Simulation summary

| Crystal | Case | Functional | Remark | Result |
|---|---|---|---|---|
| the gas-phase protolysis MoBr4 + N2H4 → Mo(NH2NH)Br3 + HBr | - | ωB97X-D3(BJ) | - | Δ‡S at 298 K and 1 bar (triplet path, vs. separated reactants) -162.3 J/(mol K); ΔZPE‡ relative to separated reactants (triplet path) -6.4 kJ/mol |
| alpha-cristobalite SiO2 (101) surface, single silanol coverage 4.9 /nm² | reaction O-Hf(NEtMe)3* + H2S → O-Hf(NEtMe)2(SH)* + HNEtMe (co-reactant's ligand exchange; following O-H* + Hf(NEtMe)4 → O-Hf(NEtMe)3* + HNEtMe; the grafted Hf is bonded to one O and one OH of the surface), in-plane supercell area 1.63 nm² | RPBE//r²SCAN+rVV10 | r2SCAN+rVV10 missed its lab check on barriers; a lower path may exist; the saddle may be that of another motion | activation energy (largest minimum-to-saddle rise) 0.42 eV; apparent barrier referenced to separated reactants 0.50 eV; reverse activation energy, taken as the largest rise from a minimum to a saddle point 0.66 eV |
| baddeleyite (ZrO2) | substitutional Te impurity at the O site, charge -1, spin 1/2, on the O site with 3 Zr at a mean 2.09 Å, about C1 symmetry, nucleus: Zr with 6 O at 2.11 to 2.26 Å and 1 Te at 2.60 Å, with the most spin | HSE06 | - | ∫(ρ↑ − ρ↓) dV over the atom's Voronoi cell 0.404 electrons; s contribution to the site's PAW-sphere spin magnetisation 0.030 electrons; d-projected spin magnetization within the atom's PAW sphere 0.296 electrons |
| GaF3(01-12) at its fivefold site | reaction Ga* + 3 F* + 3 iPrOH(g) → Ga vacancy + Ga(OiPr)3(g) + 3 HF(g) at a top Ga atom (originally bonded to 5 F), 2.01 nm² cell | rev-vdW-DF2//r²SCAN+rVV10 | r2SCAN+rVV10 missed its lab check on which materials etch | overall energy of reaction per atom etched 4.33 eV |
| In+Gd co-substituted rocksalt AlN (cation-site fractions: 12.5% In, 12.5% Gd) | zero external stress, random alloy modelled by one Al36In6Gd6N48 SQS | r²SCAN+rVV10 | not checked against measurements | lattice parameter a 4.294 Å |
| ferroelectric orthorhombic (Pca2_1) Hf0.5Zr0.5O2(111) sandwiched between short-circuited Ir(111) electrodes | 6 cation planes thick, ordered alloy, fcc Ir strained to fit the film, abrupt single-domain model, polarization counted from cubic fluorite, with 1 O removed for each outermost cation at its top interface, at the top electrode | PBEsol with a finer k-mesh on r²SCAN+rVV10 geometries | the same calculation in r2SCAN+rVV10 missed its lab check; includes any change in the interface's bonding | change in electron Schottky barrier height on polarization reversal (P away from minus toward the electrode) 0.23 eV |
| a-In–Ga–Zn–O with cation ratio In:Ga:Zn = 3:1:2 | Zn atom (bonded to 4 O; 3.82 Å from the defect) at an O vacancy with one H 2.8 Å away (charge -1; as H on metal; the missing O was bonded to 1 In, 1 Ga and 2 Zn; the metals nearest to the vacant site are Ga at 1.5 Å, In at 1.8 Å, Zn at 2.7 Å, Zn at 2.9 Å and Zn at 3.0 Å) | HSE06 on r²SCAN geometries | such values missed their lab check; a learned potential made the glass; it may ionize in a larger cell; metals trap two of the electrons, and in HSE06 such forms are almost never as stable as charge +1 | ⁶⁷Zn NMR quadrupolar coupling parameter C_Q 23.6 MHz |
| AlN(10-10) with every top-layer Al capped by one NH2 group and every top-layer N capped by one H | recoil ejection of NH2 from the surface, COM kick to NH2 along the outward normal, 1 N-Al bond to slab, group's N at depth 0.77 Å from topmost atom, A_cell = 0.93 nm², T = 0 K | r²SCAN molecular dynamics | not checked against measurements | estimated outward translational kinetic energy of emitted NH2 far from the surface, given a recoil of 5.448 eV 0.21 eV; estimated outward translational kinetic energy of emitted NH2 far from the surface, given a recoil of 6.842 eV 1.76 eV |
| F/Au(100) with 8.9 F atoms nm⁻² adsorbed on the originally clean surface | 1.34 nm² slab cell | r²SCAN+rVV10 | a rebuilt layer, which a real surface needn't reach; from a provisional projection | mean ICOHP in the starting surface of the gold–gold back bonds that remain intact, surface Au subsequently bonded to 1 added F -0.70 eV; mean ICOHP per intact Au–Au back bond in the modified surface, surface Au carrying 1 added F -0.71 eV |
| a-GaZnO (Ga:Zn = 5:1) | O atom (bonded to 3 Ga; 2.50 Å from the defect) at an O vacancy (charge +2; the missing O was bonded to 3 Ga; nearest metals Ga at 1.9 Å, Ga at 2.2 Å, Ga at 2.3 Å, Ga at 3.0 Å and Ga at 3.5 Å) | LAK on r²SCAN geometries | such values missed their lab check; a learned potential made the glass | ¹⁷O quadrupolar coupling constant C_Q 4.09 MHz |
| pristine bixbyite-type In2O3(111) | Cl atom (bonded to 2 In of the surface) of reacted TiCl4 (split into Cl3Ti (on In and O) and Cl (on In)), surface coverage 0.56 nm⁻² | HSE06 ΔSCF on r²SCAN+rVV10 geometries | its lab check passed, but had no case like this; other products may be lower | Cl 2p3/2 core ionization energy (relative to the vacuum level of the surface with no adsorbate, calibrated using one experimental peak) 203.51 eV |
| gas-phase reaction Cu[MeC(NMe)2] + NH2 → Cu(CH3NC(CH2)NCH3) + NH3 | Me-amd: N,N'-dimethylacetamidinate | ωB97X-D3(BJ) | - | length of the reacting C–H bond in the first reactant 1.10 Å; Mayer bond order (MBO) of the reactive C–H bond in the first reactant 0.94; Cu partial charge in the first reactant (Hirshfeld scheme) 0.38 e; Hirshfeld charge q(C) at the first reactant's reaction site -0.11 e |